Computed values

| Formula | Space group | System | Method | Remark | E_form [eV atom⁻¹] |
|---|---|---|---|---|---|
| Sc2SeTe2 | R-3m | atomically thin sheet, thickness 1 layer | PBE+D2 | doubtful: it includes the strain energy of another functional's geometry | -1.24 |
| Mo2ReS3Se3 | Cm | atomically thin sheet, thickness 1 layer | rev-vdW-DF2 | - | -0.57 |
| ordered Ba0.75Sr0.25Pb | Cm | - | PBE | - | -0.59 |
| InGa2PAs2 | I-4m2 | - | PET-OMat-S (machine-learned potential) | - | -0.29 |
| InGaAlAs3 | P3m1 | - | PBE | - | -0.34 |
| BaZrTe6 | Amm2 | atomically thin sheet, thickness 1 layer | MACE-MPA-0 (machine-learned potential) | doubtful: it includes the strain energy of another functional's geometry | -0.69 |
| ordered Ga0.5Al0.5P | P-4m2 | - | PBEsol | doubtful: it includes the strain energy of another functional's geometry | -0.48 |
| Hf2Zr2S3Se5 | P3m1 | - | MACE-MPA-0+D3(BJ) (machine-learned potential) | - | -1.48 |
| TiSSe | P3m1 | - | PBE+D3(BJ) | - | -1.27 |
| ilmenite CdSnO3 | - | - | vdW-DF-cx | doubtful: it includes the strain energy of another functional's geometry | -1.54 |
| InAl2GaSb4 | Pmm2 | - | PBE | - | -0.14 |
| ordered RuTe1.25Se0.75 | R3 | - | PET-OMat-S (machine-learned potential) | - | -0.33 |